DFT results

Compound & Space group & Theory & Result \\
\hline
rhombohedral Fe9HfNb2 & R-3m, No. 166 & DFT (r2SCAN) & electrons per atom (filled shells, Hf 5d) 3.1; band centre from the Fermi level (filled shells, Hf 5d) -2.59 eV; electrons per atom (filled shells, Nb 4d) 4.3; band centre from the Fermi level (filled shells, Nb 4d) -2.63 eV; electrons per atom (filled shells, Fe 3d) 6.8; band centre from the Fermi level (filled shells, Fe 3d) -2.67 eV \\
orthorhombic Bi3Cl2NaO4 & Amm2, No. 38 & DFT (r2SCAN) & electrons per atom (filled shells, Cl 3p) 5.6; band centre from the valence band top (filled shells, Cl 3p) -1.56 eV \\
monoclinic Ac2LaP4Th & P2/m, No. 10 & r2SCAN+rVV10 & electrons per atom (filled shells, Th 6d) 2.5; electrons per atom (filled shells, Th 5f) 0.5; band centre from the Fermi level (filled shells, Th 5f) -2.06 eV; electrons per atom (filled shells, P 3p) 3.8; band centre from the Fermi level (filled shells, P 3p) -2.47 eV \\
monoclinic C16H19NO3S & P21, No. 4 & r2SCAN+rVV10 & electrons per atom (filled shells, C 2p) 2.9; band centre from the valence band top (filled shells, C 2p) -4.84 eV; electrons per atom (filled shells, H 1s) 0.7; band centre from the valence band top (filled shells, H 1s) -5.27 eV; electrons per atom (filled shells, O 2p) 4.7; band centre from the valence band top (filled shells, O 2p) -3.49 eV \\
Ba2Co2AlF11 & P32 & r2SCAN+U & electrons per atom (filled shells, F 2p) 5.8; band centre from the valence band top (filled shells, F 2p) -3.81 eV \\
monoclinic Ag2CaF8Ir & P2/m, No. 10 & DFT (r2SCAN) & electrons per atom (filled shells, Ag 4d) 9.8; band centre from the Fermi level (filled shells, Ag 4d) -1.42 eV; electrons per atom (filled shells, Ir 5d) 6.6; band centre from the Fermi level (filled shells, Ir 5d) -2.99 eV; electrons per atom (filled shells, F 2p) 5.6; band centre from the Fermi level (filled shells, F 2p) -4.68 eV \\
monoclinic Fe2O7PV & Cm, No. 8 & r2SCAN+U & electrons per atom (filled shells, O 2p) 5.0; band centre from the valence band top (filled shells, O 2p) -4.72 eV \\
monoclinic CGe12Y20 & P2/m, No. 10 & DFT (r2SCAN) & electrons per atom (filled shells, Y 4d) 2.0; electrons per atom (filled shells, Ge 4s) 1.4; band centre from the Fermi level (filled shells, Ge 4s) -8.35 eV; electrons per atom (filled shells, Ge 4p) 3.2; band centre from the Fermi level (filled shells, Ge 4p) -2.13 eV; electrons per atom (filled shells, C 2p) 3.3 \\
hexagonal Ba3Ir2O9Sm & P63/mmc, No. 194 & DFT (r2SCAN) & electrons per atom (filled shells, O 2p) 5.0; band centre from the Fermi level (filled shells, O 2p) -3.53 eV \\
rhombohedral Sc3Te4 & R3m, No. 160 & r2SCAN+rVV10 & electrons per atom (filled shells, Sc 3d) 1.8; band centre from the Fermi level (filled shells, Sc 3d) -2.95 eV; electrons per atom (filled shells, Te 5s) 1.8; band centre from the Fermi level (filled shells, Te 5s) -11.85 eV; electrons per atom (filled shells, Te 5p) 4.6; band centre from the Fermi level (filled shells, Te 5p) -3.47 eV \\
monoclinic AgGa5In2 & P21/m, No. 11 & DFT (r2SCAN) & electrons per atom (filled shells, Ga 4s) 1.2; band centre from the Fermi level (filled shells, Ga 4s) -5.85 eV; electrons per atom (filled shells, Ga 4p) 2.0; band centre from the Fermi level (filled shells, Ga 4p) -3.92 eV \\
monoclinic Cr5Te8 & C2/m, No. 12 & r2SCAN+rVV10 & electrons per atom (filled shells, Cr 3d) 4.9; band centre from the Fermi level (filled shells, Cr 3d) -2.06 eV; electrons per atom (filled shells, Te 5s) 1.8; band centre from the Fermi level (filled shells, Te 5s) -11.13 eV; electrons per atom (filled shells, Te 5p) 4.4; band centre from the Fermi level (filled shells, Te 5p) -2.75 eV \\
tetragonal GaS3Sc4 & I4/mmm, No. 139 & DFT (r2SCAN) & electrons per atom (filled shells, Sc 3d) 1.9; band centre from the Fermi level (filled shells, Sc 3d) -3.01 eV; electrons per atom (filled shells, Ga 4s) 1.3; band centre from the Fermi level (filled shells, Ga 4s) -6.44 eV; electrons per atom (filled shells, Ga 4p) 2.7; band centre from the Fermi level (filled shells, Ga 4p) -1.57 eV \\
tetragonal CoFeTi2 & P4/mmm, No. 123 & DFT (r2SCAN) & electrons per atom (filled shells, Ti 3d) 2.9; band centre from the Fermi level (filled shells, Ti 3d) -2.25 eV; electrons per atom (filled shells, Fe 3d) 6.9; band centre from the Fermi level (filled shells, Fe 3d) -1.97 eV; electrons per atom (filled shells, Co 3d) 7.8; band centre from the Fermi level (filled shells, Co 3d) -2.52 eV \\
rhombohedral NiO6Pb2Pd & R3, No. 146 & r2SCAN+U & electrons per atom (filled shells, Pb 6s) 1.5; band centre from the valence band top (filled shells, Pb 6s) -6.57 eV; electrons per atom (filled shells, Pb 6p) 0.9; band centre from the valence band top (filled shells, Pb 6p) -4.23 eV; electrons per atom (filled shells, Ni 3d) 8.2; band centre from the valence band top (filled shells, Ni 3d) -3.96 eV \\
monoclinic Br4CeNa & C2/m, No. 12 & r2SCAN+rVV10 & electrons per atom (filled shells, Ce 5d) 1.6; electrons per atom (filled shells, Ce 4f) 1.2; band centre from the valence band top (filled shells, Ce 4f) -0.30 eV; electrons per atom (filled shells, Br 4p) 5.4; band centre from the valence band top (filled shells, Br 4p) -3.02 eV \\
tetragonal InMoPd6 & P4/mmm, No. 123 & DFT (r2SCAN) & electrons per atom (filled shells, In 5p) 1.9; band centre from the Fermi level (filled shells, In 5p) -3.99 eV \\
orthorhombic BaKO4V & Pnma, No. 62 & DFT (r2SCAN) & electrons per atom (filled shells, O 2p) 5.0; band centre from the valence band top (filled shells, O 2p) -1.50 eV \\
monoclinic TaTi5 & Cm, No. 8 & DFT (r2SCAN) & electrons per atom (filled shells, Ti 3d) 2.9; band centre from the Fermi level (filled shells, Ti 3d) -1.30 eV; electrons per atom (filled shells, Ta 5d) 4.2; band centre from the Fermi level (filled shells, Ta 5d) -1.85 eV \\
orthorhombic CoCuMg14O16 & Pmmm, No. 47 & r2SCAN+U & electrons per atom (filled shells, Cu 3d) 9.3; band centre from the valence band top (filled shells, Cu 3d) -2.68 eV; electrons per atom (filled shells, Co 3d) 7.2; band centre from the valence band top (filled shells, Co 3d) -3.26 eV; electrons per atom (filled shells, O 2p) 5.5; band centre from the valence band top (filled shells, O 2p) -3.66 eV \\
monoclinic BaSe6Sn2Zn & C2/c, No. 15 & r2SCAN+rVV10 & electrons per atom (filled shells, Ba 5p) 6.0; band centre from the valence band top (filled shells, Ba 5p) -12.66 eV; electrons per atom (filled shells, Zn 3d) 10; band centre from the valence band top (filled shells, Zn 3d) -6.43 eV; electrons per atom (filled shells, Sn 5s) 1.3; band centre from the valence band top (filled shells, Sn 5s) -8.04 eV \\
BaSrHfO4 & I4mm & DFT (r2SCAN) & electrons per atom (filled shells, Ba 5p) 5.9; band centre from the valence band top (filled shells, Ba 5p) -10.44 eV; electrons per atom (filled shells, Hf 5d) 1.8; band centre from the valence band top (filled shells, Hf 5d) -2.74 eV; electrons per atom (filled shells, O 2p) 5.2; band centre from the valence band top (filled shells, O 2p) -1.50 eV \\
triclinic C26H28O2S4 & P-1, No. 2 & r2SCAN+rVV10 & electrons per atom (filled shells, S 3p) 3.8; band centre from the valence band top (filled shells, S 3p) -4.07 eV \\
orthorhombic Cu3Pt3Rh2 & Immm, No. 71 & DFT (r2SCAN) & electrons per atom (filled shells, Rh 4d) 8.2; band centre from the Fermi level (filled shells, Rh 4d) -2.81 eV; electrons per atom (filled shells, Pt 5d) 9.0; band centre from the Fermi level (filled shells, Pt 5d) -3.33 eV; electrons per atom (filled shells, Cu 3d) 9.7; band centre from the Fermi level (filled shells, Cu 3d) -2.49 eV \\
tetragonal Ge4Ir3PdSr2 & P-4m2, No. 115 & DFT (r2SCAN) & electrons per atom (filled shells, Ir 5d) 8.2; band centre from the Fermi level (filled shells, Ir 5d) -2.88 eV; electrons per atom (filled shells, Pd 4d) 9.3; band centre from the Fermi level (filled shells, Pd 4d) -3.74 eV; electrons per atom (filled shells, Ge 4s) 1.5; band centre from the Fermi level (filled shells, Ge 4s) -9.24 eV \\
monoclinic BaGaSr & C2/m, No. 12 & DFT (r2SCAN) & electrons per atom (filled shells, Ba 5p) 6.0; band centre from the Fermi level (filled shells, Ba 5p) -14.34 eV; electrons per atom (filled shells, Ga 4s) 1.7; band centre from the Fermi level (filled shells, Ga 4s) -5.66 eV; electrons per atom (filled shells, Ga 4p) 3.0; band centre from the Fermi level (filled shells, Ga 4p) -1.07 eV \\
rhombohedral Li4Pt3Si & R32, No. 155 & DFT (r2SCAN) & electrons per atom (filled shells, Pt 5d) 9.2; band centre from the Fermi level (filled shells, Pt 5d) -3.36 eV; electrons per atom (filled shells, Si 3p) 2.9; band centre from the Fermi level (filled shells, Si 3p) -4.73 eV \\
monoclinic CaCuGe2O6 & P21/c, No. 14 & r2SCAN+U & electrons per atom (filled shells, Cu 3d) 9.2; band centre from the valence band top (filled shells, Cu 3d) -3.04 eV; electrons per atom (filled shells, Ge 4s) 0.6; band centre from the valence band top (filled shells, Ge 4s) -7.58 eV; electrons per atom (filled shells, Ge 4p) 1.0; band centre from the valence band top (filled shells, Ge 4p) -4.54 eV \\
K4PbF6 & R-3c & DFT (r2SCAN) & electrons per atom (filled shells, K 3p) 6.0; band centre from the valence band top (filled shells, K 3p) -11.82 eV; electrons per atom (filled shells, Pb 6s) 1.8; band centre from the valence band top (filled shells, Pb 6s) -4.87 eV; electrons per atom (filled shells, Pb 6p) 0.8; band centre from the valence band top (filled shells, Pb 6p) -3.32 eV \\
In2SnTeO8 & Cmmm & DFT (r2SCAN) & electrons per atom (filled shells, In 5s) 0.5; band centre from the valence band top (filled shells, In 5s) -5.10 eV; electrons per atom (filled shells, In 5p) 0.7; band centre from the valence band top (filled shells, In 5p) -3.41 eV; electrons per atom (filled shells, Sn 5s) 0.7; band centre from the valence band top (filled shells, Sn 5s) -6.41 eV \\
rhombohedral NiO9P3Tl & R3, No. 146 & r2SCAN+U & electrons per atom (filled shells, Tl 6s) 2.0; band centre from the valence band top (filled shells, Tl 6s) -1.70 eV; electrons per atom (filled shells, Tl 6p) 0.4; band centre from the valence band top (filled shells, Tl 6p) -3.53 eV; electrons per atom (filled shells, Ni 3d) 8.2; band centre from the valence band top (filled shells, Ni 3d) -1.75 eV \\
orthorhombic Cl3La2O4Ta & Pmmn, No. 59 & DFT (r2SCAN) & electrons per atom (filled shells, La 5d) 1.1; band centre from the valence band top (filled shells, La 5d) -2.39 eV; electrons per atom (filled shells, La 4f) 0.2; band centre from the valence band top (filled shells, La 4f) -1.53 eV; electrons per atom (filled shells, Ta 5d) 2.3; band centre from the valence band top (filled shells, Ta 5d) -3.34 eV \\